Simulation summary

raspite (PbWO4) (P21/c), (10-1) surface by r²SCAN => surface energy 0.48 J/m^2
monoclinic LiCuCl<sub>4</sub> (No. 14), (001) surface plane by r2SCAN+rVV10 => surface energy 0.12 J/m^2
tetragonal CrZrSbO<sub>6</sub> (No. 102), (100) surface plane by r2SCAN+U => surface energy 1.48 J/m^2
tetragonal calcium lanthanum sulfide (CaLa<sub>2</sub>S<sub>4</sub>) (No. 122), (213) surface plane by r²SCAN => surface energy 0.75 J/m^2
ludwigite-type Ni<sub>2</sub>AlO<sub>2</sub>(BO<sub>3</sub>), (201) surface plane by r2SCAN+U (remark: may be polar) => surface energy 1.44 J/m^2
tetragonal BaSr<sub>2</sub>PbF<sub>8</sub> (No. 139), (111) surface plane by r²SCAN => surface energy 0.45 J/m^2
monoclinic HoIn<sub>15</sub>Sb<sub>16</sub> (No. 8), (043) surface plane by r2SCAN+rVV10 => surface energy 0.51 J/m^2
orthorhombic La<sub>2</sub>Pd<sub>4</sub>Ga<sub>3</sub> (No. 64), (101) surface plane by r²SCAN => surface energy 1.05 J/m^2
Bi2 Sr1 Zn1 (I4/mmm), (114) face by PBEsol => surface energy 0.58 J/m^2
tetragonal CaPt<sub>4</sub>Ga<sub>2</sub> (No. 136), (201) surface plane by PBEsol => surface energy 1.52 J/m^2
tetragonal Mg<sub>3</sub>BeS<sub>4</sub> (No. 121), (110) surface plane by r²SCAN => surface energy 0.65 J/m^2
trigonal SrGaGeH (No. 156), (01-11) surface plane by r²SCAN (remark: may be polar) => surface energy 0.97 J/m^2
cubic Zn<sub>4</sub>SeS<sub>3</sub> (No. 215), (331) surface plane by r2SCAN+rVV10 => surface energy 0.83 J/m^2
KTaO3 (Pm-3m), (211) surface by r²SCAN => surface energy 1.07 J/m^2
hexagonal lanthanum dialuminide (LaAl<sub>2</sub>) (No. 191), (11-22) surface plane by r²SCAN => surface energy 1.12 J/m^2
Ti2PTe2 (R-3m), (0001) surface by r2SCAN+D4 => surface energy 0.15 J/m^2
tetragonal Sc<sub>5</sub>GeTe<sub>4</sub> (No. 87), (310) surface plane by r2SCAN+rVV10 => surface energy 0.64 J/m^2
orthorhombic MnPd<sub>3</sub>Ge<sub>2</sub> (No. 62), (012) surface plane by r²SCAN => surface energy 1.23 J/m^2
orthorhombic silicon diselenide (SiSe<sub>2</sub>) (No. 72), (100) surface plane by r2SCAN+rVV10 => surface energy 0.14 J/m^2
rhombohedral HgGa<sub>4</sub>P<sub>4</sub>Se (No. 160), (11-23) surface plane by r2SCAN+rVV10 => surface energy 0.90 J/m^2
monoclinic NdIO<sub>5</sub> (No. 15), (10-2) surface plane by r²SCAN => surface energy 0.75 J/m^2
DyFeSi (P4/nmm), (001) surface by r²SCAN => surface energy 0.84 J/m^2
rhombohedral Hf<sub>2</sub>CN (No. 166), (10-14) surface plane by r²SCAN => surface energy 1.74 J/m^2
tetragonal CaAl<sub>4</sub> (No. 139), (112) surface plane by r2SCAN+rVV10 => surface energy 0.86 J/m^2
tetragonal Ge<sub>5</sub>Te<sub>4</sub>Se (No. 139), (112) surface plane by r2SCAN+rVV10 => surface energy 0.31 J/m^2
tetragonal Li<sub>2</sub>ZnSiTe<sub>4</sub> (No. 121), (101) surface plane by r²SCAN (remark: perhaps lowered by a distortion) => surface energy 0.47 J/m^2
orthorhombic Ti<sub>3</sub>Ta<sub>2</sub>B<sub>6</sub> (No. 65), (131) surface plane by r²SCAN => surface energy 3.22 J/m^2
Co3Pt (Pm-3m), (111) surface by r²SCAN => surface energy 2.06 J/m^2
LuRhSn (P-62m), (30-32) surface by r²SCAN => surface energy 1.30 J/m^2
CaTm2Te4 (P2/m), (10-1) surface by r²SCAN => surface energy 0.41 J/m^2
monoclinic Er<sub>3</sub>Zn<sub>7</sub>Ga<sub>4</sub> (No. 12), (51-2) surface plane by r²SCAN => surface energy 1.24 J/m^2
rutile stannic oxide (No. 136), (210) surface plane by r2SCAN+U => surface energy 1.61 J/m^2